First-principles data

Formula & Method & Breaking C–C bond length in the transition state [Å] & Imaginary frequency of the transition state (magnitude, rigid slab) [cm-1] & net Bader charge on the adsorbate in the activated complex [e] & Zero-point energy correction to the forward activation energy [eV] \\
\hline
CHC(O)O* dissociation into CO₂* and CH* on Ir(111) & rev-vdW-DF2 & 1.86 & 477 & -0.68 & -0.09 \\
breakdown of CH₂C(C)O already adsorbed on platinum (111) into CH₂CO* and adsorbed C & rev-vdW-DF2 & 1.99 & 357 & -0.23 & -0.05 \\